Task: estimate the r2SCAN+U result for Ti3IrO8 (P-421m).
Answer: ΔEf -2.68 eV atom⁻¹

Q: What does HSE06+D3 give for BiZnHgI (Pmma)?
A: The magnetic moment is 0.00 Bohr magnetons per atom.

Task: estimate the DFT-HSE06 result for TlHo2As3O12 (Fddd) (remark: 4f levels left out).
Answer: calculated band-gap energy 4.16 eV

Task: estimate the r2SCAN+rVV10 result for Mo3InSeS2 (Pm).
Answer: G 24 GPa and E-modulus 61 GPa

Q: What does DFT-r2SCAN give for Nb6Al2O11 (P-3m1)?
A: The mean atomic volume is 11.7 Å³ per atom.

Q: What does DFT-r2SCAN give for a (0001)-oriented AuPt7O15F surface (P3_1)?
A: The surface energy is 1.09 J m⁻².

Task: estimate the DFT-r2SCAN result for CsLa18O27 (C2/m).
Answer: ΔEf -3.52 eV atom⁻¹

Q: What does DFT-HSE06 give for CdCu2SiTe2Se2 (Fmm2)?
A: The calculated band-gap energy is 1.18 eV.